Computed values

Formula	Space group	Theory	Absorption of a small sphere in water (400 to 700 nm) [μm²/μm³]	Absorption of a small sphere in water (700 to 1350 nm) [μm²/μm³]
InZn$_2$Pd$_5$Ca$_2$	P4/mbm	r2SCAN	23	4.7